Within r2SCAN+U, F₂Mn₃O₄Si in Pnma, No. 62 is found to have a mean on-site force constant Φii of Mn of 148 N/m, a mean on-site force constant Φii of Si of 721 N/m, a mean on-site force constant Φii of O of 269 N/m and a mean on-site force constant Φii of F of 86 N/m.

Hole-type charge carriers in O₅Rb₂Si₂ in C2/c, No. 15 was studied in HSE06 with spin–orbit coupling (remark: The holes are so heavy that they may hop rather than move in bands, which the calculation assumes), where its Seebeck coefficient S at T = 900 K and doping concentration 1e+18 cm⁻³ equals 805 uV/K, its Seebeck coefficient S at T = 900 K and doping concentration 1e+19 cm⁻³ equals 607 uV/K, its Seebeck coefficient S at T = 900 K and doping concentration 1e+20 cm⁻³ equals 409 uV/K and its Seebeck coefficient S at T = 900 K and doping concentration 1e+21 cm⁻³ equals 212 uV/K.

NH4MnAs3S6 in R3 was studied in r2SCAN, where its ω_max equals 3397 cm^-1, its highest zone-centre LO frequency equals 3395 cm^-1, its first moment of the normalized phonon density of states equals 619 cm^-1, its Debye temperature from the mean phonon frequency equals 1187 K, its max. phononic bandgap width equals 1496 cm^-1 and its ZPE equals 115.1 meV/atom.

Bi₂BrO₄Tm in P4/mmm, No. 123 was studied in r2SCAN, where its ω_max equals 594 cm^-1, its first moment of the normalized phonon density of states equals 254 cm^-1, its Debye temperature from the mean phonon frequency equals 488 K, its max. phononic bandgap width equals 0 cm^-1, its ZPE equals 47.3 meV/atom and its constant-volume specific heat (Cv, 298 K) equals 0.233 kJ/(kg K).

Within r2SCAN, O₄Pr₄Se₃ in Amm2, No. 38 is found to have a √⟨u²⟩ per Cartesian component for Pr at 298 K of 0.076 Å, a √⟨u²⟩ per Cartesian component for O at 298 K of 0.084 Å and a √⟨u²⟩ per Cartesian component for Se at 298 K of 0.103 Å.

Within r2SCAN+U, CoF₄Mg in I4₁md, No. 109 is found to have a formation energy of -3.10 eV per atom.

Bi₄Sc₅Se in I4/mmm, No. 139 was studied in r2SCAN, where its phonon energy ħω below which 50% of the resistivity ρ(77 K) arises equals 8.4 meV.

B₃Ba₂O₉ScZn in P1̄, No. 2 (600 K) was studied in r2SCAN, where its frequency ω at which the normalized cumulative κL of 100 nm grains reaches 50% equals 47 cm^-1 and its frequency ω at which the normalized cumulative κL of 100 nm grains reaches 90% equals 216 cm^-1.

Within r2SCAN+rVV10, Bi₃Ni in Pnma, No. 62 is found to have a mean on-site force constant Φii of Ni of 95 N/m and a mean on-site force constant Φii of Bi of 62 N/m.

Within r2SCAN with spin–orbit coupling, hole-type charge carriers in AuBa₂LaO₆ in Fm3̄m, No. 225 is found to have a highest power factor normalised by the relaxation time at room temperature of 13 ×10¹⁰ W/(m K² s), a highest power factor normalised by the relaxation time at 600 K of 19 ×10¹⁰ W/(m K² s) and a highest power factor normalised by the relaxation time at 900 K of 23 ×10¹⁰ W/(m K² s).

Sm3TaO7 in C2221 (at 600 K) was studied in r2SCAN, where its percentage ratio of third-order to harmonic forces under classical thermal sampling equals 21, its Γ_4ph as a percentage of Γ_total for heat-carrying phonons equals 25 and its 100 × κC/(κP + κC) equals 42.

O₆Sb₂TiZn in P1, No. 1 was studied in r2SCAN, where its mean longitudinal optical phonon energy equals 54 meV.

Within r2SCAN, Cu₂Sn₂Sr in C2/m, No. 12 is found to have a superconducting gap parameter Δ of 0.027 meV, a λL of 47 nm, a superconducting coherence length of 4100 nm, a Sommerfeld constant γ including the electron-phonon factor (1 + λ) of 6.1 mJ/(K² mol of formula units), a density of states at the Fermi level for both spins of 0.37 per eV per atom and a Drude plasma energy of 4.9 eV.

Within r2SCAN+U, MnO₆SnTe in P3̄1c, No. 163 (remark: without LO-TO splitting) is found to have a maximum zone-center phonon frequency (no LO-TO splitting) of 693 cm^-1.

AsKSn in P6₃mc, No. 186 was studied in r2SCAN+rVV10 and r2SCAN, where its max. thickness-shear k² equals 1.5 %, its maximum effective transverse piezoelectric coefficient e31,f equals 0.14 C m⁻² and its maximum piezoelectric energy-harvesting figure of merit (FOM) equals 0.27 GPa.

GaZr in I4₁/amd, No. 141 was studied in r2SCAN, where its ρ (I ∥ a) at room temperature equals 26 μΩ-cm and its resistivity parallel to c at room temperature equals 67 μΩ-cm.